Computed values

bare W(110) surface, MoCl5 adsorbed on a full inhibitor layer of CF3C2H4SH (bound by CF3C2H4SH → C3H4SF3* + ½ H2; 6.1 per nm²), less one molecule per cell,, 1.48 nm² cell; r²SCAN+rVV10 (remark: not checked against measurements; it binds more strongly between the inhibitors; the reference layer relaxed to a lower form); molecular E_ads, negative for exothermic adsorption: -0.57 eV
methylated a-SiO2 representing SiOCH, with surface densities of 2.8 nm⁻² for Si-CH3 and 1.4 nm⁻² for OH, Co(CO)3(NO) adsorbed on a full inhibitor layer of (dimethylamino)trimethylsilane (bound by SiMe3(NMe2) + H* → SiC3H9* + C2H7N; 0.7 per nm²), 1.45 nm² cell; r²SCAN+rVV10 (remark: not checked against measurements; one patch of a glass that a learned potential made; the slab may have a lower form); molecular E_ads, negative for exothermic adsorption: -0.55 eV
pristine (100) surface of TiN, reaction Mo(CO)6 → Mo(CO)5* + CO* at a full inhibitor layer of butanethiol (bound by BuSH → C4H9S* + ½ H2; 5.6 per nm²), less one molecule per cell,, 1.78 nm² cell, gas at 10 Pa; transition-state theory on rev-vdW-DF2//r²SCAN+rVV10 (remark: not checked against measurements; a structure isn't fully relaxed; from a constrained structure, not a true saddle; other bonds change too; the product can fall back, so it assumes a further step that takes 1 s; the reference layer relaxed to a lower form; with estimated vibrations); log10 of the net rate per site in s⁻¹ at 150 °C, ignoring competing reactions: -32.7; log10 of the net rate per site in s⁻¹ at 250 °C, ignoring competing reactions: -29.2; log10 of the net rate per site in s⁻¹ at 350 °C, ignoring competing reactions: -27.1
bare Cu(111) surface, bis(ethylcyclopentadienyl)ruthenium adsorbed on a full inhibitor layer of butyl(dimethylamino)dimethylsilane (bound by SiMe2(nBu)(NMe2) → SiC8H20N* + ½ H2; 1.3 per nm²), less one molecule per cell,, 1.48 nm² cell; optB88-vdW//r²SCAN+rVV10 (remark: not checked against measurements); molecular E_ads, negative for exothermic adsorption: -1.23 eV
bare Ru(0001) surface, reaction Hf(NMe2)4 → C8H23HfN4* + H* (by C-H scission; Hf(NMe2)4 = tetrakis(dimethylamido)hafnium) at a full inhibitor layer of benzenethiol (bound by PhSH → C6H5S* + ½ H2; 1.9 per nm²), less one molecule per cell,, 1.57 nm² cell; rev-vdW-DF2//r²SCAN+rVV10 (remark: not checked against measurements); ΔETS (vs. separated reactants): -1.76 eV; activation barrier from the adsorbed state: 0.38 eV; ΔE‡ shift of the TS level by the inhibitor (inhibited − uninhibited, best site on each): 1.07 eV; final-state energy with products adsorbed, relative to reactants at infinite separation: -2.41 eV
uncovered cubic TaN(100) in a distorted form, inhibitor layer of ethanol (bound by EtOH → C2H5O* + ½ H2), 1.54 nm² cell, 0.6 molecules per nm²; r²SCAN+rVV10 (remark: its electronic state is in doubt); average length of the O–Ta bonds anchoring the molecules to the surface: 1.93 angstrom; mean Bader charge of the largest adsorbed fragment of a molecule: -0.62 e; μ_cell(inhibited) − μ_cell(uninhibited), positive for the positive end outward: 0.17 e Å
wurtzite CoO(0001) with 5.7 bridging OH per nm² (a model of native cobalt oxide), tricarbonyl(trimethylenemethane)ruthenium adsorbed on a full inhibitor layer of aniline (bound by aniline + OH* → C6H6N* + H2O; 3.6 per nm²), 1.40 nm² cell; HSE06-D3(BJ)//r²SCAN+rVV10 (remark: not checked against measurements); molecular E_ads, negative for exothermic adsorption: -0.68 eV
β-Si3N4(0001) with 6.0 OH and 6.0 NH per nm², carrying the product of O-H* + Ru(EtCp)(dmpd) → O-Ru(EtCp)* + Hdmpd, reaction Ru(EtCp)* + H2 → RuH* + EtCpH, 1.50 nm² cell; ωB97M-V//r²SCAN+rVV10 (remark: not checked against measurements; a structure isn't fully relaxed; the reference surface relaxed to a lower form; the slab has a lower form); overall reaction energy, separated reactants to separated products: 3.35 eV; desorption energy of the gaseous by-product: 3.04 eV
clean Mo(110) compared with amorphous InGaZnO4 with an OH density of 6.9 nm⁻², initial uptake of bis(ethylbenzene)molybdenum with no inhibitor, precursor at 10 Pa; transition-state theory on rev-vdW-DF2//r²SCAN+rVV10 (no better than guessing on published processes) (remark: this method missed its lab check on sticking probabilities; first steps on ideal surfaces, not a film's selectivity; one patch of a glass that a learned potential made; the slab has a lower form; this approach missed its lab check on selectivity; uptake on InGaZnO4 may be too low; uptake on Mo(110) may be too high); log10 of the uptake rate ratio of Mo(110) to InGaZnO4 at 150 °C: 9.9; log10 of the uptake rate ratio of Mo(110) to InGaZnO4 at 250 °C: 9.0; log10 of the uptake rate ratio of Mo(110) to InGaZnO4 at 350 °C: 8.3
a-HfO2 (6.7 OH/nm²), reaction [C2H3O2]* + Hf(NO3)4 → NO3* + [C2H3O2]Hf(NO3)3* at a full inhibitor layer of acetic acid (bound by AcOH + OH* → C2H3O2* + H2O; 6.7 per nm²), less one molecule per cell,, 1.19 nm² cell, gas at 10 Pa; transition-state theory on rev-vdW-DF2//r²SCAN+rVV10 (remark: not checked against measurements; from a constrained structure, not a true saddle; one patch of a glass that a learned potential made; the product can fall back, so it assumes a further step that takes 1 s; with estimated vibrations); log10 of the net rate per site in s⁻¹ at 150 °C, ignoring competing reactions: -14.2; log10 of the net rate per site in s⁻¹ at 250 °C, ignoring competing reactions: -14.5; log10 of the net rate per site in s⁻¹ at 350 °C, ignoring competing reactions: -14.8
bare Mo(110) surface, reaction [C6H13S]* + MoO2Cl2 → Cl* + [C6H13S]MoO2Cl* at a full inhibitor layer of hexanethiol (bound by HexSH → C6H13S* + ½ H2; 5.9 per nm²), 1.54 nm² cell; r²SCAN+rVV10 (remark: other bonds change too); Bader atomic charge of the S atom taking part in the reaction, at the transition state: -0.61 e; Bader atomic charge of the Cl atom taking part in the reaction, at the transition state: -0.64 e
Si(110), with one H on each top Si atom, reaction Si-H* + MoCl5 → Si-MoCl4* + HCl, 1.25 nm² cell, gas at 10 Pa; transition-state theory on HSE06-D3(BJ)//r²SCAN+rVV10 (remark: r2SCAN+rVV10 missed its lab check on sticking probabilities; a spin crossing wasn't calculated; its electronic state is in doubt); log10 of the net rate per site in s⁻¹ at 150 °C, ignoring competing reactions: -1.1; log10 of the net rate per site in s⁻¹ at 250 °C, ignoring competing reactions: -0.3; log10 of the net rate per site in s⁻¹ at 350 °C, ignoring competing reactions: 0.2; log10 of the net rate per site in s⁻¹ at 450 °C, ignoring competing reactions: 0.6
pristine (110) surface of NiAl, reaction Ru(EtCp)2 → C14H17Ru* + H* (by C-H scission; Ru(EtCp)2 = bis(ethylcyclopentadienyl)ruthenium) at a full inhibitor layer of aniline (bound by aniline → C6H6N* + ½ H2; 4.3 per nm²), less one molecule per cell,, 0.92 nm² cell, gas at 10 Pa; transition-state theory on optB88-vdW//r²SCAN+rVV10 (remark: not checked against measurements; with estimated vibrations); log10 of the rate constant of the reverse reaction in s⁻¹ at 250 °C: 0.7; log10 γ (γ = reaction probability per collision) at 250 °C: -12.6
amorphous MoO3 slab with a surface OH density of 4.1 per nm², modeling the native oxide on molybdenum, MoO2Cl2 adsorbed on a full inhibitor layer of acetic acid (bound by AcOH + OH* → C2H3O2* + H2O; 4.1 per nm²), 1.46 nm² cell; transition-state theory on r²SCAN+rVV10 (remark: not checked against measurements; a structure isn't fully relaxed; one patch of a glass that a learned potential made; the reference layer relaxed to a lower form; with estimated vibrations); molecular desorption activation energy from the local Arrhenius slope at 400 °C: 0.74 eV; log10 of the pre-exponential factor for molecular desorption in s⁻¹ at 400 °C: 18.1; log10 of the molecular desorption rate constant in s⁻¹ at 250 °C: 11.0; log10 of the molecular desorption rate constant in s⁻¹ at 400 °C: 12.6
bare Pt(111) surface, reaction Ru(tmm)(CO)3 → C7H5O3Ru* + H* (by C-H scission; Ru(tmm)(CO)3 = tricarbonyl(trimethylenemethane)ruthenium) at a full inhibitor layer of butanal (bound by butanal → C4H7O* + ½ H2; 5.4 per nm²), 1.67 nm² cell; rev-vdW-DF2//r²SCAN+rVV10 (remark: not checked against measurements; a higher saddle may lie on the way; an unconfirmed saddle; the inhibitors move aside, over an unknown barrier; the reference layer relaxed to a lower form); ΔETS (vs. separated reactants): 3.13 eV; activation barrier from the adsorbed state: 3.47 eV; ΔE‡ shift of the TS level by the inhibitor (inhibited − uninhibited, best site on each): 5.46 eV
a-Al2O3 (7.2 OH/nm²), MoCl5 adsorbed on a full inhibitor layer of CF3COOH (bound by CF3COOH + OH* → C2O2F3* + H2O; 3.6 per nm²), less one molecule per cell,, 1.11 nm² cell; optB88-vdW//r²SCAN+rVV10 (remark: not checked against measurements; one patch of a glass that a learned potential made; the slab has a lower form); molecular E_ads, negative for exothermic adsorption: -1.32 eV
hydroxylated rutile SnO2(110), with 4.7 terminal OH and 4.7 bridging OH per nm², reaction O-H* + Ru(tmm)(CO)3 → O-Ru(CO)3(tmm·H)* (Ru(tmm)(CO)3 = tricarbonyl(trimethylenemethane)ruthenium) at a full inhibitor layer of (dimethylamino)trimethylsilane (bound by SiMe3(NMe2) + H* → SiC3H9* + C2H7N; 2.3 per nm²), less one molecule per cell,, 1.29 nm² cell; rev-vdW-DF2//r²SCAN+rVV10 (remark: not checked against measurements; sensitive to the slab's thickness); ΔETS (vs. separated reactants): 0.78 eV; activation barrier from the adsorbed state: 1.37 eV; ΔE‡ shift of the TS level by the inhibitor (inhibited − uninhibited, best site on each): 0.05 eV; final-state energy with products adsorbed, relative to reactants at infinite separation: -0.36 eV
Si0.5Ge0.5(100)(2×1) at 1 ML H coverage (one H on each dimer atom), reaction Ge-H* + Hf(NEtMe)4 → Ge-Hf(NEtMe)3* + HNEtMe (Hf(NEtMe)4 = tetrakis(ethylmethylamido)hafnium), 1.22 nm² cell; r²SCAN+rVV10 (remark: one random arrangement of the alloy); interatomic distance across the newly formed Hf–Ge bond in the relaxed product: 2.81 angstrom
clean NiSi(010) (Pnma setting, b the shortest axis), reaction [C6H5N]H* + Hf(NMe2)4 → [C6H5N]Hf(NMe2)3* + HNMe2 (Hf(NMe2)4 = tetrakis(dimethylamido)hafnium) at a full inhibitor layer of aniline (bound by aniline → C6H6N* + H*; 2.7 per nm²), 1.13 nm² cell, gas at 10 Pa; transition-state theory on optB88-vdW//r²SCAN+rVV10 (remark: not checked against measurements; an unconfirmed saddle; other bonds change too; the slab has a lower form; with estimated vibrations); Arrhenius activation energy of the reaction from the adsorbed state at 250 °C: 1.35 eV; log10[k(250 °C)/s⁻¹] for the adsorbed precursor state reacting: -4.7; log10 of the rate constant of the reverse reaction in s⁻¹ at 250 °C: 4.0; log10 γ (γ = reaction probability per collision) at 250 °C: -12.2
GaN(0001) with 0.75 ML OH + 0.25 ML H2O on the surface Ga atoms, reaction MoF6 → MoF5* + F*, 1.05 nm² cell; optB88-vdW//r²SCAN+rVV10 (remark: r2SCAN+rVV10 missed its lab check on barriers; other bonds change too; the polar slab has an unscreened field; the saddle may be that of another motion; the slab has a lower form); ΔETS (vs. separated reactants): -0.28 eV
hydroxylated wurtzite ZnO(0001), with 5.6 bridging OH per nm², reaction O-[C3H9Si]* + Hf(NMe2)4 → O-Hf(NMe2)3* + [C3H9Si]NMe2 (Hf(NMe2)4 = tetrakis(dimethylamido)hafnium) at a full inhibitor layer of (dimethylamino)trimethylsilane (bound by SiMe3(NMe2) + H* → SiC3H9* + C2H7N; 2.8 per nm²), less one molecule per cell,, 1.44 nm² cell, gas at 10 Pa; transition-state theory on optB88-vdW//r²SCAN+rVV10 (remark: not checked against measurements; an unconfirmed saddle; the polar slab has an unscreened field; with estimated vibrations); log10 of the net rate per site in s⁻¹ at 150 °C, ignoring competing reactions: -5.2; log10 of the net rate per site in s⁻¹ at 250 °C, ignoring competing reactions: -5.3; log10 of the net rate per site in s⁻¹ at 350 °C, ignoring competing reactions: -5.6